Calculated properties

Formula; Space group; Case; Functional; Result
V6Mo; R-3; +1.5% biaxial strain in the (0001) plane; HSE06 hybrid DFT; "DOS within ~0.2 eV of E_F 1.032 states/eV per atom; elastic strain energy 1.309 meV atom⁻¹; ⟨σ_∥⟩ (tension positive) -1.158 GPa"
ZrTa3C4; Cmmm; -; optB88-vdW; DOS within ~0.2 eV of E_F 0.301 states/eV per atom
cubic SrLaCuIn; F-43m; on the lattice of SrLaAuIn; DFT (PBEsol); "DOS within ~0.2 eV of E_F 0.747 states/eV per atom; mean carrier speed at the Fermi energy 4.059 10⁵ m/s; direction-averaged Drude plasma frequency 3.969 eV; orientationally averaged ρλ figure of merit 15.88 10⁻¹⁶ Ω m²"
Ni3Sb; Pm-3m; -; rVV10; "DOS within ~0.2 eV of E_F 0.965 states/eV per atom; mean carrier speed at the Fermi energy 2.585 10⁵ m/s"
orthorhombic LaRu2RhB2; Cmmm; on the lattice of YRu2RhB2; DFT (PBEsol); "DOS within ~0.2 eV of E_F 0.476 states/eV per atom; direction-averaged Drude plasma frequency 4.295 eV; orientationally averaged ρλ figure of merit 12.52 10⁻¹⁶ Ω m²"
hexagonal Mg4IrPtIn2; P-6m2; -; DFT (PBEsol); "DOS within ~0.2 eV of E_F 0.509 states/eV per atom; G_VRH 31.54 GPa; modulus of elasticity (Hill average) 84.89 GPa; single-crystal elastic constant C11 161.8 GPa; single-crystal elastic constant C12 107.5 GPa; single-crystal elastic constant C13 39.58 GPa"
rhombohedral MoRu3Si4; R3; -; WC; DOS within ~0.2 eV of E_F 0.629 states/eV per atom
BaYB2O6; R-3; -; OFR2; DOS within ~0.2 eV of E_F 0.867 states/eV per atom
orthorhombic Ti2RuSi2; Immm; -; HSE06 hybrid DFT; "DOS within ~0.2 eV of E_F 0.489 states/eV per atom; G_VRH 101.8 GPa; modulus of elasticity (Hill average) 259.9 GPa; Poisson's ratio (Hill) 0.276; longitudinal sound velocity v_l (polycrystalline) 7.538 km/s; transverse wave speed c_T in a polycrystalline solid 4.190 km/s"
tetragonal Tl3BiTe4; I4/mmm; -; DFT (PBEsol); "DOS within ~0.2 eV of E_F 0.510 states/eV per atom; G_VRH 12.14 GPa; modulus of elasticity (Hill average) 33.11 GPa; single-crystal elastic constant C11 77.77 GPa; single-crystal elastic constant C12 31.07 GPa; single-crystal elastic constant C13 23.06 GPa"
monoclinic Ta2MoCN2; Pm; -; r2SCAN meta-GGA; "DOS within ~0.2 eV of E_F 0.164 states/eV per atom; direction-averaged Drude plasma frequency 3.184 eV; orientationally averaged ρλ figure of merit 29.32 10⁻¹⁶ Ω m²"
orthorhombic Zr2NbN3; Immm; -; HISS; DOS within ~0.2 eV of E_F 0.256 states/eV per atom
hexagonal BaPtCu4; P-6m2; -; SCAN; DOS within ~0.2 eV of E_F 0.297 states/eV per atom
tetragonal LaPd2As2; I4/mmm; on the lattice of CaPd2As2; AM05; DOS within ~0.2 eV of E_F 0.313 states/eV per atom
Hf3ZrN3; R3m; -; DFT (PBEsol); DOS within ~0.2 eV of E_F 0.623 states/eV per atom
tetragonal NbMo4Pt2Rh; P-4m2; -; vdW-DF-cx; DOS within ~0.2 eV of E_F 0.685 states/eV per atom
tetragonal YScPt; P4/nmm; -; AM05; DOS within ~0.2 eV of E_F 1.642 states/eV per atom
rhombohedral Ca2Pd3Si; R-3m; -; r2SCAN meta-GGA; "DOS within ~0.2 eV of E_F 0.275 states/eV per atom; direction-averaged Drude plasma frequency 4.027 eV; bare in-plane plasma frequency ω_p,ab 3.306 eV; Drude plasma energy ħω_p along the c axis 5.176 eV; orientationally averaged ρλ figure of merit 22.71 10⁻¹⁶ Ω m²; ρλ perpendicular to the c-axis 30.85 10⁻¹⁶ Ω m²"
orthorhombic TaW2Cr; Imm2; -; HSE06 hybrid DFT; "DOS within ~0.2 eV of E_F 0.317 states/eV per atom; mean carrier speed at the Fermi energy 7.659 10⁵ m/s"
LaCo5Al2; I4/mmm; -; r2SCAN meta-GGA; "DOS within ~0.2 eV of E_F 0.779 states/eV per atom; spin polarization near the Fermi level -47.52 %; highest spin moment of any atom 1.749 μB"
monoclinic Pd4AuIn; C2/m; -; WC; DOS within ~0.2 eV of E_F 0.486 states/eV per atom
rhombohedral Sn2PbSi; R3m; -; DFT (PBEsol); "DOS within ~0.2 eV of E_F 0.166 states/eV per atom; G_VRH 18.80 GPa; modulus of elasticity (Hill average) 49.48 GPa; single-crystal elastic constant C11 71.61 GPa; single-crystal elastic constant C12 29.65 GPa; single-crystal elastic constant C13 30.98 GPa"
trigonal Ga2PSb; P3m1; -; DFT-LDA; DOS within ~0.2 eV of E_F 0.057 states/eV per atom
trigonal VSn2S5Se; P3m1; -; DFT (PBEsol); "DOS within ~0.2 eV of E_F 0.305 states/eV per atom; spin polarization near the Fermi level 86.17 %; highest spin moment of any atom 1.542 μB"